First-principles data

| crystal | space group | theory | result |
|---|---|---|---|
| Zr6SnN | #148 | DFT (r2SCAN) | E_f -0.68 eV/atom |
| CsCu2PtCl8 | R-3 | r2SCAN+U+rVV10 | Cs-site V_zz 8.86 ×10²¹ V/m²; η of the EFG at Cs 0.00; magnitude of e²qQ/h at the Cs site 0.735 MHz; highest-frequency Cs NQR line 0.157 MHz; Cu-site V_zz 8.88 ×10²¹ V/m²; η of the EFG at Cu 0.00 |